Calculated properties

1. gas-phase reaction HfI3 → HfI2 + I: CCSD(T)//PBE0-D3(BJ) (remark: not checked against measurements) ΔrH(298 K) 346.7 kJ mol⁻¹
2. the gas-phase protolysis ReF6 + CH3CH(CH3)OH → Re(CH3CH(CH3)O)F5 + HF: r2SCAN-D4//ωB97X-D3(BJ) (remark: the same calculation in ωB97M-V missed its lab check on transition metals' reaction enthalpies; strong spin-orbit coupling is left out) ΔrH(298 K) -50.8 kJ mol⁻¹